Simulation summary

Crystal & Symmetry & Case & Method & Remark & Result \\
\hline
orthorhombic Hf$_{4}$PdCu & #65 & substitutional Zn impurity at the Cu site, substituted fraction x = 1/6 & DFT (PBEsol) & - & substitution energy -0.17 eV \\
tetragonal Ba$_{4}$PdP$_{2}$ & #122 & - & r²SCAN+rVV10 & - & computed widest gap near the Fermi level 0.772 eV; computed gap between filled and empty levels 0.772 eV \\
orthorhombic Ga$_{5}$AlSb$_{6}$ & #25 & neutral O interstitial defect, 24-atom simulation cell, with respect to the elemental phases & mBEEF & doubtful: it includes the strain energy of another functional's geometry & formation energy -2.37 eV \\
SrCa3Sn4O12 & Pm & neutral O vacancy (site 3 of 8), 40-atom cell & HSE06 hybrid DFT & doubtful: the result may have an error that comes from the set-up or the analysis & mean outward shift of the defect site's first shell of neighbours -0.014 Å \\
tetragonal LaScTiIr$_{2}$ & #119 & (1 0 0) face, d$_{slab}$ = 4.3 Å & vdW-DF & - & computed band gap 0.00 eV \\
rhombohedral InAl$_{4}$N$_{2}$P$_{3}$ & #160 & (11-20) face, d$_{slab}$ = 7.3 Å & HSE06 hybrid DFT & - & electron affinity 3.90 eV \\
GeSeO & P31 & - & SevenNet-0 (machine-learned potential) & - & volume 22.7 Å³ per atom \\
triclinic Ga$_{7}$NP$_{2}$As$_{4}$ & #1 & neutral Ga vacancy (site 5 of 7), 28-atom simulation cell, with respect to the elemental phases & DFT (PBEsol) & - & formation energy 3.68 eV \\